Computed values

Calculations on Ni2AgCuAl6 (P3m1) with PBEsol yield a DOS within ~0.4 eV of E_F of 0.212 states/eV per atom.

With HSE06, we obtain for Ni_Ga in AgGaGeSe4 (I-4) (1/5 substitution) a cell parameter a of 5.849 Å, a cell length c of 10.49 Å, an average distance from the dopant site to its 4 nearest neighbors of 2.354 Å and a volume change per atom of -0.556 %.

With PET-OMat-S (machine-learned potential), we obtain for the (110) surface of ScHfIrPd (F-43m) (9.2 Å film) a surface energy per unit area of 1.29 J m-2.

With PBEsol, we obtain for Pd5Te (C2/m) a DOS within ~0.4 eV of E_F of 0.632 states/eV per atom.